Calculated properties

Task: estimate the HSE06 result for a SnBa2Te2Se2(10-1) slab (P21/m) (outermost layer Ba, subsurface Te, from the bulk band edges).
Answer: electron affinity 3.02 eV

Q: What does HSE06 give for the (101) surface of Bi2O2Te (I4/mmm) (ending in Bi over O, from the bulk band edges)?
A: The electron affinity is 3.61 eV.

Q: What does HSE06 give for a CdAg2GeS4(101) slab (I-42m) (outermost layer a half-occupied layer of Cd, subsurface S, from the bulk band edges)?
A: The electron affinity is 4.49 eV.

Q: What does r2SCAN+U give for a VCrAsO6(100) slab (P42nm) (outermost layer 3 O, subsurface CrVAs, from the bulk band edges)?
A: The electron affinity is 6.02 eV.

Task: estimate the HSE06 result for the (001) surface of Mg(ClO4)2 (P21/c) (ending in half a plane of O over half a plane of O, half a plane of Cl, half a plane of O, half a plane of O and Mg, from the bulk band edges).
Answer: electron affinity 2.30 eV

Task: estimate the r2SCAN result for a HfAgYS4(001) slab (Imma) (outermost layer Ag, subsurface 2 S, from the bulk band edges).
Answer: electron affinity 4.35 eV

Task: estimate the HSE06 result for a Hg4MgS5(11-20) slab (P3m1) (outermost layer Hg4MgS5, subsurface Hg4MgS5, from the bulk band edges).
Answer: electron affinity 4.98 eV

Q: What does HSE06 give for the (001) surface of Si2BAs (I-42d) (ending in 2 Si over BAs, from the bulk band edges)?
A: The electron affinity is 4.73 eV.

Task: estimate the r2SCAN result for a TiP2S6(100) slab (Fdd2) (outermost layer a half-occupied layer of S, subsurface S, P, 2 S, Ti, a half-occupied layer of S and S, from the bulk band edges).
Answer: electron affinity 5.12 eV

Task: estimate the r2SCAN+rVV10 result for an orthorhombic CaCsI3(010) slab (outermost layer I, subsurface Ca, from the bulk band edges).
Answer: electron affinity 2.02 eV

Task: estimate the r2SCAN+rVV10 result for a GeSe2(010) slab (Fdd2) (outermost layer a half-occupied layer of Se, subsurface Se and Ge, from the bulk band edges).
Answer: electron affinity 4.21 eV

Task: estimate the r2SCAN result for a Mn2BaAs2(001) slab (I4/mmm) (outermost layer a half-occupied layer of Ba, subsurface As, from the bulk band edges) (remark: The ionisation energy lies outside the usual range, so it may be wrong).
Answer: electron affinity 0.78 eV

Q: What does r2SCAN+rVV10 give for a trigonal Te(10-10) slab (P3121) (outermost layer Te, subsurface Te and Te, from the bulk band edges)?
A: The electron affinity is 4.41 eV.
In experiments on Te (P3121), the electron affinity is 4.6 eV.

Q: What does HSE06 give for a PtAgF6(112) slab (P-1) (outermost layer F, subsurface F and 4 F, from the bulk band edges)?
A: The electron affinity is 7.22 eV.

Task: estimate the r2SCAN result for a RuNd3O7(100) slab (Amm2) (outermost layer Nd2O3, subsurface 2 O, from the bulk band edges) (remark: 4f levels left out).
Answer: electron affinity 2.97 eV

Q: What does r2SCAN+rVV10 give for a Na2SnO6H6(01-12) slab (R-3) (outermost layer H, subsurface O and Na, from the bulk band edges)?
A: The electron affinity is 1.92 eV.